Computed values

KBi2 [Fd-3m], +3.6% biaxial strain in the (001) plane; r2SCAN meta-GGA; theoretical electronic band gap 0.0 eV [measured: unstrained KBi2 (Fd-3m): band gap = 0 eV (a metal, no gap)]